First-principles data

DFT-LDA predicts that As2GaIn (11-20) (space group R-3m) (t_film = 9.6 Å) has a work function of 4.88 eV.

HSE06 hybrid DFT gives Hf2N3Ti (100) (space group P21/m) (t_film = 16.2 Å) a work function of 3.94 eV.

DFT (PBEsol) gives AlZn3 (11-20) (space group R-3m) (t_film = 8.4 Å) a work function of 4.30 eV.

r²SCAN+rVV10 gives Co2Ga3Ti3 (10-10) (space group P-62m) (t_film = 5.7 Å) a work function of 4.33 eV.

MGGAC predicts that InNiY2 (110) (space group P4/mmm) (t_film = 4.8 Å) has a work function of 3.18 eV.

DFT-LDA gives PTe2Y3 (10-10) (space group P-3m1) (t_film = 14.3 Å) a work function of 3.64 eV.

DFT (PBEsol) gives AlIn2Sb3 (010) (space group Cm) (t_film = 8.6 Å) a work function of 4.36 eV.

r2SCAN meta-GGA gives Ir4NiRu4 (100) (space group I4/mmm) (t_film = 8.0 Å) a work function of 4.59 eV.

r²SCAN+rVV10 predicts that CrCu8 (100) (space group I4/mmm) (t_film = 7.6 Å) has a work function of 4.55 eV.

WC predicts that Al2La3Mg (110) (space group P4/mmm) (t_film = 5.3 Å) has a work function of 1.94 eV.

r²SCAN+D3(BJ) gives the (001) surface of Sr2Ga3 (space group Cmcm) (8.6 Å film) a work function of 3.06 eV.

optB88-vdW predicts that the (100) surface of CaCuAl (space group I4/mmm) (8.6 Å film) has a work function of 3.53 eV.

HSE06 hybrid DFT gives the (110) surface of NbW3Mo2 (space group Imma) (4.0 Å film) a work function of 4.17 eV.

r²SCAN+D3(BJ)-ATM gives the (100) surface of SrCuO2 (space group Cmcm) (3.6 Å film) (remark: doubtful) a work function of 1.59 eV.

HSE06 hybrid DFT predicts that InTe4Y5 (100) (space group I4/m) (t_film = 9.6 Å) has a work function of 3.03 eV.

TM gives Hf2IrSi2 (100) (space group Immm) (t_film = 3.8 Å) a work function of 4.39 eV.

BEEF-vdW predicts that the (11-20) surface of Co4PdNi (space group P-6m2) (7.6 Å film) has a work function of 4.69 eV.

DFT-LDA gives a (110) film of ScPtAgZn (about 9 Å thick, with Au for the outermost Ag) a work function of 4.33 eV.

r2SCAN meta-GGA predicts that C2Hf2NZr (11-20) (space group P3m1) (t_film = 8.1 Å) has a work function of 3.24 eV.

DFT (PBEsol) predicts that the (100) surface of NiIn2 (space group Fddd) (7.9 Å film) has a work function of 4.11 eV.

r²SCAN+SOC gives the (10-10) surface of Hf5MoN6 (space group P-62m) (13.8 Å film) a work function of 3.93 eV.

DFT (PBEsol) gives Cu2NiSc3 (010) (space group Cmmm) (t_film = 13.4 Å) a work function of 3.50 eV.

r2SCAN meta-GGA predicts that PdSe2Zr6 (10-10) (space group P-62m) (t_film = 6.4 Å) has a work function of 3.61 eV.

DFT-LDA predicts that a (100)-oriented film of FeIr2Pt (ca. 8 Å thick, outermost iron exchanged for manganese) has a work function of 5.23 eV.